compound, system, method, remark, result
otherwise bare Ge(001)-(2×1), "reaction SiH3* → SiH2* + H* (decomposition of an adsorbed fragment; the group's H moves to a surface Ge atom that is three or more bonds from its site, and its Si atom bonds to a surface Ge atom that is two bonds from its site) at the two atoms of one dimer (Ge-SiH3 and Sn-H), 2.56 nm² cell", r2SCAN+rVV10, a bare dimer is flat rather than buckled in some state, bond distance of the new H-Ge bond in the product state 1.54 Å; bond distance of the new Si-Ge bond in the product state 2.46 Å
Ti(CH3)2Cp2 adsorbed on Si/Ti-terminated Ti5Si3(0001), -, r2SCAN+rVV10//rev-vdW-DF2, "the same calculation in rev-vdW-DF2 missed its lab check; run without spin, with rev-vdW-DF2's change with spin added; the program warned about an electronic state", "binding energy to the surface (negative if bound) -1.92 eV; formation energy relative to Ti(s), CH4(g) and H2(g) 10.82 eV"
rutile GeO2, "F–N complex (F(O)–N(O)), charge +1, spin 1/2, about C2v symmetry, nucleus: F with 3 Ge at 2.01 to 2.07 Å, part of the defect, 2.46 Å from the atom with the most spin", r2SCAN on HSE06 geometries, in a test radical the isotropic part was over 25% off the all-electron value, Fermi contact hyperfine constant for ¹⁹F -35.9 MHz; anisotropic ¹⁹F hyperfine constant b (A∥ = a + 2b) 4.11 MHz
geminal-silanol-terminated α-quartz SiO2(0001) (9.7 OH nm⁻²), "etch step (*O)SiF3 + ClF3(g) → *OClF2 + SiF4(g) (ClF3 breaking the last Si-O back bond; once the site has reacted with 1 HF), 1.44 nm² cell", RPBE//r2SCAN+rVV10, not checked against measurements, "initial-state adsorption energy Ead (negative for binding) -0.08 eV; energy of reaction for infinitely separated reactants and products -0.05 eV; ΔE_rxn (separated reactants → separated products, best site found) -0.38 eV; E(adsorbed products) − E(separated reactants) 0.02 eV"